DFT results

Compound	Space group	Case	Theory	Remark	Axial ¹⁸¹Ta hyperfine coupling b (A∥ = a + 2b) [MHz]
alpha-alumina	-	Ta_Al, charge 0, spin 1, about C3 symmetry, nucleus: Ta with 6 O at 2.04 to 2.12 Å, part of the defect and with the most spin	r²SCAN on HSE06 geometries	transition-metal guests' couplings missed their lab check; the orbital term is left out, and may be large; the isotropic part lacks core polarization; in a test radical the isotropic part was over 25% off the all-electron value	-26.9
monoclinic hafnium oxide	P2_1/c, No. 14	Lu_Hf-Ta_Hf, charge -1, spin 1/2, about C1 symmetry, nucleus: Ta with 7 O at 2.00 to 2.24 Å, part of the defect and with the most spin	hybrid DFT (HSE06)	transition-metal guests' couplings missed their lab check; the orbital term is left out, and may be large; the isotropic part lacks core polarization; in a test radical the isotropic part was over 25% off the all-electron value	-70.4